Calculated properties

| compound | symmetry | theory | total magnetic moment per atom [μB/atom] |
|---|---|---|---|
| Cu3S8Zn | R-3 | r²SCAN | 0.00 |
| Mg3Zr4NbN8 | R-3m | r²SCAN | 0.00 |